{"formula": "W2Re2TeSSe6", "sg": "Pm", "xc": "hybrid DFT (HSE06)", "remark": "doubtful: it includes the strain energy of another functional's geometry", "formation energy [eV atom⁻¹]": -0.4}
{"formula": "Sc₄Se₄TeS", "sg": "C2/m", "xc": "DFT (r2SCAN)", "formation energy [eV atom⁻¹]": -1.9}
{"formula": "TlSe3Cl", "sg": "R3m", "xc": "SevenNet-l3i5 (machine-learned potential)", "remark": "doubtful: it relaxed to a cell whose proportions differ from the given one's by over 8%", "formation energy [eV atom⁻¹]": -0.2}
{"formula": "Sc₅Al₃N₈", "sg": "R3̄m", "xc": "DFT-PBEsol", "formation energy [eV atom⁻¹]": -1.7}